Calculated properties

formula & system & functional & remark & s-orbital spin population in the atom's PAW sphere [electrons] & p-projected spin density integrated over the atomic PAW sphere [electrons] & d contribution to the atomic spin moment inside the PAW sphere [electrons] \\
\hline
non-crystalline InGaZnO$_4$ & Zn atom (neighbours O at 1.89, 1.90 and 1.92 Å; nearest metal Zn at 2.89 Å; 2.37 Å from the defect) at interstitial H (charge 0; as H on metal; nearest metals Zn at 1.8 Å, Zn at 2.4 Å, Ga at 2.4 Å, In at 2.5 Å and In at 2.9 Å) & r2SCAN meta-GGA & a learned potential made the glass; this form is never the stable one in HSE06 & -0.003 & -0.003 & 0.007 \\